DFT results

compound	symmetry	functional	ħω_p,max − ħω_p,min [eV]
LaTe2S	Cmcm	PBEsol	7.65
Y4BiTe4	P-3m1	r2SCAN+rVV10	2.33
LaYTe4S2	No. 38	r2SCAN+rVV10	7.97